1. AlLa$_8$Zn$_2$ (C2/m, monoclinic): DFT-r2SCAN width of the hyperbolic region 0.00 eV, mean ε2 over 800–2500 nm (interband only, no Drude term) 53